monoclinic Ga2O3, iron substituting for gallium (Fe_Ga), at the Ga site with 6 O neighbors (average distance 2.00 Å), spin moment 5 μB in the 0 charge state and 4 μB in the -1 charge state
functional: r²SCAN
remark: one charge would lose its carrier to a band; this level is far from its measurements; such barriers missed their lab check, and real ones can be far lower
classical electron-capture energy barrier from the crossing of the configuration-coordinate curves, initial charge 0: 0.24 eV

TiN [Fm-3m], kink in the [010]-directed step bounding the (100) terrace, unreconstructed, from the vicinal (21 -1 5) surface with kinks 10.5 Å apart and terraces 8.8 Å wide, mean of its two sorts of kink
functional: r2SCAN+rVV10 on rescaled PBEsol geometries
remark: this method missed its lab check; a single point with large forces left, so relaxing it would change the energy; run without spin, though a magnetic state lies lower
kink energy: 456 meV

gas-phase reaction V(O)H3 → V(O)H2 + H
functional: CCSD(T)//PBE0-D3(BJ)
remark: not checked against measurements; a large T1 diagnostic
BDE_298: 220.3 kJ/mol

diamond cubic Si [Fd-3m], selenium–vacancy pair (Se_Si–Vac_Si), spin magnetic moments of 2 and 1 μB in charge states 0 and -1, respectively
functional: r²SCAN
remark: the spin is unsure; one charge would lose its carrier to a band; from an extrapolated curve; such barriers missed their lab check, and real ones can be far lower
Marcus barrier for electron capture in charge state 0: 0.06 eV
classical hole trapping barrier from configuration-coordinate potential energy curves, defect charge -1 before capture: 1.04 eV
Marcus-theory energy barrier to hole capture, initial charge -1: 0.77 eV

zinc-blende BP, ruthenium substituting for boron (Ru_B), defect charge +1, carrier-phonon scattering not included
functional: PBEsol (partly with r2SCAN force constants) + T-matrix and Boltzmann transport
remark: the same calculation in r2SCAN missed its lab check on dopants that give free carriers; from a small supercell, whose images affect the defect strongly
lattice thermal conductivity at room temperature for a defect concentration of 1 × 10¹⁷ cm⁻³: 488 W m⁻¹ K⁻¹
lattice thermal conductivity at room temperature for a defect concentration of 1 × 10¹⁸ cm⁻³: 449 W m⁻¹ K⁻¹
phonon contribution to the thermal conductivity at room temperature with 1 × 10¹⁹ defects per cm³: 334 W m⁻¹ K⁻¹
κph (T = 300 K, N_def = 1 × 10²⁰ cm⁻³): 151 W m⁻¹ K⁻¹
kL (300 K, defect conc. 1e21 cm⁻³): 44.8 W m⁻¹ K⁻¹

amorphous SiO2 with 4.1 OH per nm², reaction O-[C4H12NSi]* + Ru(acac)3 → O-Ru(acac)2* + [C4H12NSi]acac (Ru(acac)3 = tris(acetylacetonato)ruthenium) at a full inhibitor layer of bis(dimethylamino)dimethylsilane (bound by SiMe2(NMe2)2 + H* → SiC4H12N* + C2H7N; 2.1 per nm²), 1.45 nm² cell, gas at 10 Pa
functional: transition-state theory on optB88-vdW//r2SCAN+rVV10
remark: not checked against measurements; a higher saddle may lie on the way; crowded by its periodic images; one patch of a glass that a learned potential made; the slab has a lower form; with estimated vibrations
log10(r_net / s⁻¹) per site at 150 °C, competing reactions neglected: -36.0
log10(r_net / s⁻¹) per site at 250 °C, competing reactions neglected: -30.1
log10(r_net / s⁻¹) per site at 350 °C, competing reactions neglected: -26.0

pristine (001) facet of m-HfO2, O atom (bonded to Mo, and to Hf of the surface) of intact adsorbed MoO2Cl2, coverage 0.95 × 10¹⁴ cm⁻²
functional: r2SCAN ΔSCF on r2SCAN+rVV10 geometries
remark: its lab check passed, but had no case like this; the surface is metastable, as it has a lower form; partly dissociated, with a bond stretched by over 18%; at best metastable, as a reacted form is lower; a bond of the surface opens
O 1s binding energy (referenced to the vacuum level of the adsorbate-free surface, calibrated to one measured line): 536.39 eV
ΔEB(O 1s) relative to the substrate line: 0.34 eV
initial-state contribution to the O 1s core-level shift relative to the substrate peak: 0.56 eV
ΔBE_final(O 1s) vs. substrate peak: -0.22 eV

gaseous RuI2(CO)4, name: tetracarbonyldiiodoruthenium
functional: binary-encounter-Bethe (BEB) theory on Hartree-Fock orbitals with an ωB97M-V threshold
remark: not checked against measurements; Hartree-Fock's electronic state may differ from DFT's
electron-impact TICS at 70 eV: 24.0 Å²
electron-impact TICS at 100 eV: 23.3 Å²
electron-impact TICS at 200 eV: 18.7 Å²
electron-impact TICS at 500 eV: 11.1 Å²
electron-impact TICS at 1000 eV: 6.81 Å²

alpha-Al2O3, sulfur substituting for oxygen (S_O), spin magnetic moments of 0 and 1 μB in charge states +4 and +3, respectively
functional: HSE
remark: it has rearranged away from the named sites; one charge is never the lowest (negative U); an unsure charge correction; such energies were too low in their lab check
classical (Franck-Condon) emission energy for radiative electron capture at charge +4: 2.21 eV
E_opt (vertical), electron photoionization to the conduction band from charge +3: 7.24 eV
vertical photoluminescence energy for hole capture at charge +3: 0.88 eV
E_abs for hole photoemission to the valence band from q = +4 (vertical): 5.90 eV

Y-doped ferroelectric orthorhombic ZrO2 (Pca2_1, 12.5% of cation sites) with charge-compensating vacancies on 3.12% of the O sites and the dopants successively filling adjacent cation planes perpendicular to the a axis, unclamped Zr28Y4O62 supercell, homogeneous polarization inversion via centrosymmetric Pbcm, O shifting across the cation planes
functional: r2SCAN+rVV10
remark: the polar phase is strongly distorted; includes an atom's hop to another site
average anion displacement relative to the cations: 0.755 Å
Z* of an anion averaged over its travel: -2.00 e

isolated neutral Y–I diatomic system, lowest state found, impact parameter b = 0, vs. Ecm
functional: scalar-relativistic Hartree-Fock
remark: not checked against measurements
r_min at 1000 eV: 0.707 Å
r_min at 3000 eV: 0.499 Å

gadolinium-doped wurtzite Al0.67Sc0.33N (12.5% of cation sites), zero stress, one Al26Sc16Gd6N48 special quasirandom structure (SQS)
functional: r2SCAN+rVV10
effective coordination number (ECN) of N: 3.6
average bond length lav of N: 1.983 Å

self-standing TiO2(100) film of 6 cationic layers derived from the bulk brookite structure, Miller indices refer to a 9.2 × 5.4 × 5.1 Å cell, 1 O per 28 Å² cell on each surface replaced by 2 Cl each
functional: r2SCAN+rVV10
remark: not checked against measurements
relative change in interlayer spacing from the bulk value for cation layers 1 and 2 (layer 1 at the surface, mean of the two faces): -1.3 %
relative change in interlayer spacing from the bulk value for cation layers 2 and 3 (layer 1 at the surface, mean of the two faces): 0.1 %
relative change in interlayer spacing from the bulk value for cation layers 3 and 4 (layer 1 at the surface, mean of the two faces): -0.2 %

gas-phase dissociative ionization e⁻ + Si(NEt2)(OMe)3 → Si(NEt2)(OMe)2⁺ + OCH3 + 2 e⁻
functional: r2SCAN-D4//ωB97X-D3(BJ)
remark: not checked against measurements
thermodynamic energy threshold E_thr at 0 K: 10.52 eV

3C-SiC [F-43m], vacancy of Si next to interstitial H, 3C polytype, charge -1, spin 1, about C3v symmetry, nucleus: H with 1 C at 1.10 Å, part of the defect, 2.5 Å from the atom with the most spin
functional: r2SCAN on HSE06 geometries
¹H Fermi contact coupling: 0.45 MHz
axial component b of the ¹H hyperfine tensor (with A∥ = a + 2b): 0.66 MHz
atomic spin population (Voronoi partitioning): 0.034 electrons

non-crystalline In–Ga–Zn oxide with [In]:[Ga]:[Zn] = 3:1:2, Ga atom (bonded to 4 O; 3.80 Å from the defect) at an O vacancy holding one H (charge +1; as H on metal; the missing O was bonded to 2 In and 1 Ga; nearest metals In at 2.0 Å, In at 2.4 Å, Ga at 2.4 Å, Ga at 3.2 Å and Zn at 3.5 Å)
functional: r²SCAN
remark: not checked against measurements; a learned potential made the glass; without the cell's charged background, about 0.2 eV higher per unit of positive charge; with the core hole its sign may differ
Ga 1s binding energy shift in the initial-state approximation, relative to the Ga mean in the pristine film: -0.18 eV
Ga 1s binding energy shift without final-state effects, relative to the same atom in the absence of the defect: 0.00 eV

amorphous In-Zn oxide (In:Zn = 5:1), O atom (bonded to 4 In; 3.37 Å from the defect) at an O vacancy holding two H (charge +2; as one H on metal and a hydroxyl; the missing O was bonded to 3 In; nearest metals In at 2.1 Å, In at 2.1 Å, In at 2.3 Å, In at 3.4 Å and In at 3.6 Å)
functional: r²SCAN
remark: not checked against measurements; a learned potential made the glass; includes a lasting rearrangement of the glass; without the cell's charged background, about 0.2 eV higher per unit of positive charge; with the core hole its sign may differ
O 1s binding energy shift in the initial-state approximation, relative to the O mean in the pristine film: 0.04 eV
O 1s binding energy shift without final-state effects, relative to the same atom in the absence of the defect: 0.07 eV

the gas-phase dissociation GeF4(OMe2)⁻ (in loosely held pieces) → GeF3(OMe2) + F⁻
functional: ωB97M-V//ωB97X-D3(BJ)
remark: not checked against measurements
D(0 K): 3.15 eV

amorphous InGaZnO4 of low density (5.24 g/cm³), O atom (neighbours Ga at 2.05 Å (which has 5 O), In at 2.16 Å (5 O), In at 2.21 Å (4 O), In at 2.23 Å (5 O); 2.44 Å from the defect) at an O vacancy (charge 0; the missing O was bonded to 2 In and 1 Ga; nearest metals In at 2.4 Å, In at 2.5 Å, Ga at 3.1 Å, Ga at 3.4 Å and In at 3.5 Å)
functional: r2SCAN ΔSCF
remark: not checked against measurements; a learned potential made the glass
EB(O 1s) − ⟨EB(O 1s, defect-free film)⟩: 0.45 eV

Si(OH)2(OSiH3)(CH2CH3) + HF reaction yielding SiF(OH)2(CH2CH3) + SiH3(OH) in water, non-ionized species at 1 mol·L⁻¹ in pure water, solvent not modeled explicitly
functional: ωB97M-V/C-PCM//B3LYP-D4
remark: checked against only a few measurements
reaction Gibbs energy ΔrG at 25 °C: -28.5 kJ/mol

thermal Ir ALD on Ir(111) (Ir(Me-amd)(CO)2 + H2O2), doses: 10 Pa for 2 s then 100 Pa for 10 s, with 5 s purges, Me-amd: N,N'-dimethylacetamidinate
functional: a mean-field microkinetic model on optB88-vdW//rev-vdW-DF2 (worse than guessing on published processes)
remark: this model missed its lab check; the model has no sink for the precursor's carbon, so any that stays limits growth; unlimited, CVD-like growth from an endless supply of gas, with solid C favoured
net growth per cycle (GPC) of Ir at 300 °C: 64 atoms/nm²

fluorinated wurtzite ZnO(0001), with 5.6 bridging F per nm², etch step *ZnF + HF(g) → *ZnF-F + H (on 1 O) (HF splitting its H-F bond), starting coordination of one O at the site: 4 Zn at 1.93, 1.93, 1.93, 1.98 Å, A_cell = 1.08 nm²
functional: r2SCAN+rVV10
remark: the polar slab has an unscreened field
outward supercell dipole with surface-bound products minus that of the starting surface: -0.08 e Å

non-crystalline In–Ga–Zn oxide with [In]:[Ga]:[Zn] = 2:1:3, In atom (bonded to 5 O at 2.08 to 2.37 Å), undefected host, quenched structure no. 2
functional: HSE06 on r2SCAN geometries
remark: such values missed their lab check, which had only other elements; a learned potential made the glass
C_Q(¹¹⁵In): -269 MHz

clean GaN(0001)-2×2 with Ga adatoms, reaction NH3(g) → NH2* + H* (dissociative adsorption; NH2 goes to the Ga rest atom and H to the Ga adatom) at an adatom and the nearest rest atom (bare Ga and bare Ga), 1.05 nm² cell
functional: r2SCAN+rVV10
TS distance between the N and Ga atoms that become bonded: 1.91 Å
TS distance between the H and Ga atoms that become bonded: 1.93 Å
d(N–H) at the TS (bond cleaved): 1.64 Å
lower bound on the magnitude of the imaginary frequency at the transition state: 1106 cm^-1

gaseous ZnH(NiPr2), name: (diisopropylamido)hydridozinc
functional: binary-encounter-Bethe (BEB) theory on Hartree-Fock orbitals with an ωB97M-V threshold
remark: not checked against measurements
total electron-impact ionization cross section at the peak: 21.1 Å²
electron energy at the ionization cross section maximum: 78 eV

gas-phase dissociative ionization e⁻ + Mo(CO)2(PMe3) → Mo(CO)2 + PMe3⁺ + 2 e⁻
functional: B2GP-PLYP-D3(BJ)//ωB97X-D3(BJ)
remark: not checked against measurements; a ground state's spin is unsure
thermodynamic energy threshold E_thr at 0 K: 10.50 eV

zinc-blende InP [F-43m], tin substituting for indium (Sn_In), charge +1, atom: P with 1 Sn at 2.53 Å and 3 In at 2.60 Å, 2.5 Å from the defect
functional: r2SCAN ΔSCF
remark: such values missed their lab check, which had only other elements; one k-point can split like atoms by about 0.3 eV
P 2p core-level shift relative to the perfect crystal: 0.59 eV
initial-state contribution to the P 2p core-level shift relative to the perfect crystal: 0.61 eV
core-hole screening component of the phosphorus 2p XPS chemical shift vs. the defect-free crystal: -0.02 eV

isolated neutral Sc–Nb diatomic system, spin treatment: unrestricted, state: lowest found
functional: scalar-relativistic MP2
remark: unlike r2SCAN's
net number of unpaired electrons at 1.8 Å: 2

unimolecular decomposition of NbF5(AsH3)(g) to NbF4(AsH3)(g) and F(g)
functional: B2GP-PLYP-D3(BJ)//ωB97X-D3(BJ)
remark: not checked against measurements
BDE at 0 K: 5.35 eV

regular Zn-O bond near the a-Al2O3/a-InGaZn4O7 interface, 0.2 Å into the amorphous Al2O3 from interface 1, total charge 0, reaction: among the atoms of Zn-O + HF, a step that breaks Zn-O, O-H, O-Al, Al-O, Al-O, Al-O, Al-O and F-H and forms Ga-O, O-Al, O-Al, O-Al, Al-O, Al-F, Al-O, Al-O, Al-O, Al-F, Al-O and O-H
functional: r2SCAN+rVV10
remark: one path at one site in one model; a more direct path may be much lower; an end point may not be fully relaxed; more than one step, with one saddle converged; not checked against measurements
ETS relative to neutral site + HF(g): 0.25 eV

gas-phase dissociative electron attachment e⁻ + CuCp(py) → Cu(py) + Cp⁻, py: pyridine
functional: B2GP-PLYP-D3(BJ)//ωB97X-D3(BJ)
remark: not checked against measurements
thermodynamic energy threshold E_thr at 0 K: 1.60 eV

gas-phase ion-pair formation e⁻ + TiCpCl → TiCl⁺ + Cp⁻ + e⁻
functional: B2GP-PLYP-D3(BJ)//ωB97X-D3(BJ)
remark: not checked against measurements
thermodynamic energy threshold E_thr at 0 K: 9.84 eV